Computed values

At the r2SCAN level, an O vacancy with added F near the interface of amorphous Al2O3 on amorphous SiO2 (0.6 Å into the amorphous Al2O3 from interface 1) (remark: one site in one model; a lower structure may be missing; includes a wider rearrangement of the stack; an unsure charge correction; not checked against measurements) shows an EB, positive when bound, relative to interstitial F 4.7 Å deep in amorphous SiO₂, EF = E_VBM of amorphous Al₂O₃ of 3.34 eV.